- tetragonal Al7Ir9Cs2Sb2 (P4/nmm): r2SCAN+rVV10 density 9.88 g/cm³, cohesive energy 5.89 eV/atom, states at Fermi level 0.24 per eV per atom
- Al3W8N16 (R-3m): r2SCAN density 11.44 g/cm³, energy above competing phases 130 meV/atom, cohesive energy 6.25 eV/atom, states at Fermi level 0.16 per eV per atom
- Hf2Tl2N (P-3m1): r2SCAN density 13.58 g/cm³, energy above competing phases 203 meV/atom, cohesive energy 4.95 eV/atom, states at Fermi level 0.64 per eV per atom
- Hf2TaGe2 (P4/mbm): r2SCAN density 12.70 g/cm³, energy above competing phases -7 meV/atom, cohesive energy 6.39 eV/atom, states at Fermi level 0.33 per eV per atom
- orthorhombic Nb2O5 (niobium pentoxide) (Pmmn): rev-vdW-DF2 density 4.47 g/cm³, energy above competing phases 22 meV/atom [experiment: Nb2O5 (phase not stated): density = 4.47 g/cm³ (theoretical (fully dense))]
- orthorhombic Pt11Ge6 (Imm2): r2SCAN density 15.63 g/cm³, energy above competing phases 60 meV/atom, cohesive energy 5.42 eV/atom, states at Fermi level 0.21 per eV per atom
- orthorhombic AlTe3 (Ibam): r2SCAN+D4 density 3.88 g/cm³, energy above competing phases 162 meV/atom, states at Fermi level 0.47 per eV per atom
- tetragonal V3Y4SiO16 (P-4m2): r2SCAN+U density 4.17 g/cm³, energy above competing phases 49 meV/atom
- tetragonal MnMg28CuO32 (P4/mmm): r2SCAN+U density 3.69 g/cm³, energy above competing phases 18 meV/atom
- orthorhombic PtPd2NaSi2 (Imm2): r2SCAN density 8.25 g/cm³, energy above competing phases -3 meV/atom, cohesive energy 4.71 eV/atom, states at Fermi level 0.23 per eV per atom
- orthorhombic Si3O3N2 (Cmc2_1): r2SCAN density 2.77 g/cm³, energy above competing phases 6 meV/atom, cohesive energy 6.28 eV/atom
- orthorhombic Ir9O (Pmmn): r2SCAN density 20.15 g/cm³, energy above competing phases 150 meV/atom, cohesive energy 6.69 eV/atom, states at Fermi level 0.92 per eV per atom